First-principles data

| crystal | space group | system | theory | remark | result |
|---|---|---|---|---|---|
| SiO2 (silica) | - | recoiling O atom, 180-atom α-quartz-type supercell at 0 K, 20.6 eV transferred to a primary knock-on atom with 2 bonded Si neighbors, impulse tilted approx. 3° from [000-1] and 45° from the direction toward one of them, Si atom at forward distance 1.1 Å and perpendicular distance 1.2 Å, individual trajectory | r²SCAN | not checked against measurements | stored energy E_stored of the displacement damage after structural relaxation 9.14 eV |
| Al2O3 | - | recoiling Al atom, corundum structure, bonded to 6 O, 190-atom cell at 0 K, kicked along [0.57 0.43 -1 -0.31], 3° from pointing at a bonded neighbour, on a line that passes 0.1 Å from the O atom 1.9 Å ahead, one trajectory after a recoil of 39.1 eV | RPBE on r2SCAN geometries | not checked against measurements | stored energy E_stored of the displacement damage after structural relaxation 10.90 eV |
| Si2N2O (disilicon dinitride oxide) | - | recoiling O atom, sinoite phase, lattice parameters c < b < a, knock-on atom bound to 2 Si, supercell of 200 atoms at 0 K, launched with 10.9 eV in the [-0.25 0.08 -1] direction, 75° from head-on toward a bonded neighbour, Si atom 4.8 Å ahead and 0.5 Å off the launch line, single run | HSE06 on r2SCAN geometries | not checked against measurements | stored energy E_stored of the displacement damage after structural relaxation 7.23 eV |
| HfO2 | - | recoiling O atom, monoclinic baddeleyite structure, axes a < b < c, β = 99°, bonded to 3 Hf, 192-atom cell at 0 K, kicked about 3° off the line of one of its bonds, towards that neighbour, 3° from pointing at a bonded neighbour, 68° from the c axis, on a line that passes 0.1 Å from the Hf atom 2.0 Å ahead, one trajectory after a recoil of 35.7 eV | PBEsol on r2SCAN geometries | not checked against measurements | stored energy E_stored of the displacement damage after structural relaxation 4.71 eV |
| Si3N4 (silicon nitride) | - | recoiling N atom, β-phase Si3N4, primary knock-on atom off the C_3 axes, 3-fold coordinated by Si, 182-atom simulation cell at 0 K, launched roughly 3° off [-1010], 55° from head-on with a bonded neighbour, aimed to miss the N atom 4.1 Å ahead by 0.5 Å | r2SCAN molecular dynamics | not checked against measurements | excess energy of the relaxed damaged cell over the undamaged cell following a recoil of 17.2 eV 10.36 eV |
| ordered Si0.5Ge0.5 | F-43m, cubic | recoiling Si atom, 10.9 eV transferred to an atom coordinated to 4 Ge, single event, 144 atoms per cell, 0 K, initial momentum along [0.34 0.92 -1], 49° off the direction to a bonded atom, Si lying 3.8 Å downrange at a lateral offset of 1.0 Å | PBEsol on r2SCAN geometries | not checked against measurements | stored energy E_stored of the displacement damage after structural relaxation 5.49 eV |
| SiC (silicon carbide) | P63mc, hexagonal | recoiling Si atom, 4H structure, one of the nonequivalent lattice sites, 4-fold coordinated by C, 192-atom simulation cell, T = 0 K, initial velocity along [0.71 0.07 -0.78 1] at 22° to a nearest-neighbor direction, aimed 0.7 Å wide of the C atom 1.8 Å ahead | r2SCAN molecular dynamics | not checked against measurements; run without spin, though a magnetic state lies lower | excess energy of the relaxed damaged cell over the undamaged cell following a recoil of 67.5 eV 24.60 eV |
| MgO (magnesium oxide) | Fm-3m, cubic | recoiling Mg atom, E_PKA = 61.6 eV, one run, T = 0 K, 184 atoms, CN = 6 (O), initial velocity along [0.39 -0.47 -1], 32° off the PKA→bonded neighbor vector, impact parameter b = 1.1 Å to O 1.8 Å ahead | PBEsol on r2SCAN geometries | not checked against measurements | stored energy E_stored of the displacement damage after structural relaxation 9.28 eV |
| GaAs (gallium arsenide) | F-43m, cubic | recoiling As atom, primary knock-on atom with 4 bonds to Ga, given 27.1 eV of kinetic energy roughly 3° from [110], 33° from head-on with a bonded neighbor, aimed 0.2 Å wide of the As atom 4.0 Å ahead, one 144-atom simulation at 0 K | r²SCAN | not checked against measurements | stored energy E_stored of the displacement damage after structural relaxation 8.78 eV |